Computed values

formula  space group  system  experiment  theory  result
spinel CdAl₂S₄  -  -  CdAl2S4 (tetragonal, I-4): band gap = 4.2 eV (approximate)  HSE06  calculated minimum direct energy gap 3.54 eV
ScPtAl  #194  -  -  r²SCAN  theoretical density 8.65 g cm⁻³; energy above the convex hull of competing phases 73 meV atom⁻¹; cohesive energy of the solid 5.59 eV atom⁻¹; electronic density of states at the Fermi level N(EF) 0.39 per eV per atom
CaRhBi  #62  -  -  derived from Eliashberg theory (on r²SCAN's linear response, with PBEsol's spin-orbit correction)  thermodynamic critical magnetic field at 0 K 2 mT
Pb₂Ti₃O₈  #12  -  -  Meep, on r²SCAN with the gap of HSE06  wire-grid polarizer extinction ratio at 193 nm 35.2 dB; wire-grid polarizer transmittance at 193 nm 28 %
CaMgO2  Pmmn  -  -  r²SCAN  shear modulus 93 GPa; modulus of elasticity in tension 226 GPa
Al₄CO₄  #36  -  -  r²SCAN+rVV10  net magnetic moment μ 0.00 μB/atom
NaMgScWO₆  #4  -  -  r²SCAN  theoretical density 5.73 g cm⁻³; energy above the convex hull of competing phases 21 meV atom⁻¹; cohesive energy of the solid 6.04 eV atom⁻¹
CaSnGeO₅(100) surface  #15  -  -  r²SCAN  surface energy per unit area 0.86 J m-2
ZnBeSi₂N₄  #7  temperature: 300, grain: 50, mass of: Zn, mass: 28.0  -  Boltzmann equation in r²SCAN, with Zn's mass set to 28  off-diagonal share of the phonon thermal conductivity at 300 K from r2SCAN Boltzmann transport with one atomic species assigned a different mass 0.37 %; four-phonon contribution to the total scattering rate of heat-carrying phonons at 300 K with one element's mass modified (BTE, r2SCAN) 1.9 %; Λ50 at 300 K (phonon BTE, r2SCAN, mass of one element changed) 189.5 nm; κph,a (300 K, r2SCAN BTE, modified mass for one atomic species) 49.67 W/mK; κL along b at 300 K (r2SCAN, phonon BTE, modified mass for one element) 53.26 W/mK; κL along c at 300 K (r2SCAN BTE, mass of one atomic species changed) 63.32 W/mK
CuMn2S4  Fd-3m  -  -  r²SCAN  net magnetic moment μ 1.00 μB/atom
CaThV₂O₈  #119  -  -  HSE06  κL along a at 300 K (HSE06, BTE) 5.45 W/mK; HSE06-BTE κl ∥ b at 300 K 5.45 W/mK; lattice thermal conductivity along the c axis at 300 K (BTE, HSE06) 6.97 W/mK; MFP below which phonons contribute 50% of κ_lat at 300 K (HSE06, BTE) 33.1 nm; isotopically pure mean κL at 300 K (HSE06, BTE) 5.97 W/mK; proportion of heat-carrying phonon scattering due to 4-phonon interactions at 300 K (Peierls-Boltzmann equation, HSE06 hybrid functional) 6.7 %
Zn2SnSiN4  Pc  temperature: 300  -  Boltzmann equation in r²SCAN  mean κ_lat at T = 300 K obtained by solving the phonon Boltzmann equation with r2SCAN force constants 34.62 W/mK; lattice thermal conductivity along the least conductive direction at 300 K (BTE, r2SCAN) 32.97 W/mK; κL anisotropy (max/min) at 300 K from the r²SCAN phonon BTE 1.12; mean phonon Γ/ω (r2SCAN, 300 K) 0.8 %; wave-like tunneling fraction of the lattice thermal conductivity at 300 K calculated with r2SCAN 0.42 %